{"formula": "monoclinic HfO2", "sg": "#14", "case": "defect pair of hafnium-site titanium and hafnium-site scandium, charge 0, spin 1/2, about C1 symmetry, nucleus: Hf with 7 O at 2.05 to 2.23 Å, 2.23 Å from the atom with the most spin", "xc": "HSE06", "remark": "a lower, rearranged state exists; the isotropic part lacks core polarization", "¹⁷⁷Hf HFC principal value A_ii (lowest in magnitude) [MHz]": -15.1, "intermediate-magnitude principal value of the ¹⁷⁷Hf hyperfine tensor [MHz]": -15.9, "largest-magnitude principal value of the ¹⁷⁷Hf hyperfine tensor [MHz]": -17.4}